{"formula": "tetragonal BaPd2Zn2", "sg": "#139", "xc": "r2SCAN", "electric field gradient (EFG) Vzz at barium nuclei [×10²¹ V/m²]": -9.79, "asymmetry parameter η of the Ba EFG tensor": 0.00, "size of the Ba NMR quadrupolar coupling CQ [MHz]": 55.9, "maximum barium nuclear quadrupole resonance (NQR) frequency [MHz]": 27.9, "electric field gradient (EFG) Vzz at palladium nuclei [×10²¹ V/m²]": 7.64, "asymmetry parameter η of the Pd EFG tensor": 0.00}
{"formula": "Na7O2Br3", "sg": "I4/mmm", "xc": "r2SCAN", "electric field gradient (EFG) Vzz at oxygen nuclei [×10²¹ V/m²]": 0.36, "asymmetry parameter η of the O EFG tensor": 0.00, "size of the O NMR quadrupolar coupling CQ [MHz]": 0.221, "maximum oxygen nuclear quadrupole resonance (NQR) frequency [MHz]": 0.066}
{"formula": "Rb2TlAgCl4", "sg": "Cmcm", "xc": "r²SCAN+rVV10", "electric field gradient (EFG) Vzz at silver nuclei [×10²¹ V/m²]": 2.17, "asymmetry parameter η of the Ag EFG tensor": 0.37}
{"formula": "tetragonal Rb4FeTeCl12", "sg": "#123", "xc": "r²SCAN+U+rVV10", "electric field gradient (EFG) Vzz at tellurium nuclei [×10²¹ V/m²]": 0.82, "asymmetry parameter η of the Te EFG tensor": 0.00}
{"formula": "Na2NpF8", "sg": "I4/mmm", "xc": "r²SCAN+U", "electric field gradient (EFG) Vzz at sodium nuclei [×10²¹ V/m²]": 0.034, "asymmetry parameter η of the Na EFG tensor": 0.00, "size of the Na NMR quadrupolar coupling CQ [MHz]": 0.086, "maximum sodium nuclear quadrupole resonance (NQR) frequency [MHz]": 0.043, "electric field gradient (EFG) Vzz at fluorine nuclei [×10²¹ V/m²]": 9.71, "asymmetry parameter η of the F EFG tensor": 0.02}
{"formula": "TiNbO4", "sg": "Cmmm", "xc": "r²SCAN+U", "electric field gradient (EFG) Vzz at titanium nuclei [×10²¹ V/m²]": 1.97, "asymmetry parameter η of the Ti EFG tensor": 0.67, "size of the Ti NMR quadrupolar coupling CQ [MHz]": 11.8, "maximum titanium nuclear quadrupole resonance (NQR) frequency [MHz]": 2.40, "electric field gradient (EFG) Vzz at niobium nuclei [×10²¹ V/m²]": 1.61, "asymmetry parameter η of the Nb EFG tensor": 0.68}
{"formula": "tetragonal HfTiMoZn", "sg": "#99", "xc": "r2SCAN", "electric field gradient (EFG) Vzz at zinc nuclei [×10²¹ V/m²]": -2.61, "asymmetry parameter η of the Zn EFG tensor": 0.00, "size of the Zn NMR quadrupolar coupling CQ [MHz]": 7.71, "maximum zinc nuclear quadrupole resonance (NQR) frequency [MHz]": 2.31}
{"formula": "C15H14N2O", "sg": "P21", "xc": "r²SCAN+rVV10", "electric field gradient (EFG) Vzz at oxygen nuclei [×10²¹ V/m²]": -13.7, "asymmetry parameter η of the O EFG tensor": 0.49, "size of the O NMR quadrupolar coupling CQ [MHz]": 8.50, "maximum oxygen nuclear quadrupole resonance (NQR) frequency [MHz]": 2.44}
{"formula": "LaPt4CuGa2", "sg": "R-3m", "xc": "r2SCAN", "electric field gradient (EFG) Vzz at lanthanum nuclei [×10²¹ V/m²]": -9.52, "asymmetry parameter η of the La EFG tensor": 0.00, "size of the La NMR quadrupolar coupling CQ [MHz]": 47.4, "maximum lanthanum nuclear quadrupole resonance (NQR) frequency [MHz]": 10.2, "electric field gradient (EFG) Vzz at copper nuclei [×10²¹ V/m²]": -0.66, "asymmetry parameter η of the Cu EFG tensor": 0.00}
{"formula": "tetragonal BaMg2ZnGa", "sg": "#107", "xc": "r2SCAN", "electric field gradient (EFG) Vzz at barium nuclei [×10²¹ V/m²]": 9.28, "asymmetry parameter η of the Ba EFG tensor": 0.00, "size of the Ba NMR quadrupolar coupling CQ [MHz]": 53.0, "maximum barium nuclear quadrupole resonance (NQR) frequency [MHz]": 26.5, "electric field gradient (EFG) Vzz at magnesium nuclei [×10²¹ V/m²]": -0.77, "asymmetry parameter η of the Mg EFG tensor": 0.25}
{"formula": "tetragonal SrAuGa6", "sg": "#123", "xc": "r2SCAN", "electric field gradient (EFG) Vzz at strontium nuclei [×10²¹ V/m²]": 1.68, "asymmetry parameter η of the Sr EFG tensor": 0.00, "size of the Sr NMR quadrupolar coupling CQ [MHz]": 12.4, "maximum strontium nuclear quadrupole resonance (NQR) frequency [MHz]": 2.06}
{"formula": "orthorhombic CuZnGa", "sg": "#62", "xc": "r2SCAN", "electric field gradient (EFG) Vzz at copper nuclei [×10²¹ V/m²]": -1.17, "asymmetry parameter η of the Cu EFG tensor": 0.77, "size of the Cu NMR quadrupolar coupling CQ [MHz]": 6.22, "maximum copper nuclear quadrupole resonance (NQR) frequency [MHz]": 3.40, "electric field gradient (EFG) Vzz at zinc nuclei [×10²¹ V/m²]": -5.17, "asymmetry parameter η of the Zn EFG tensor": 0.36}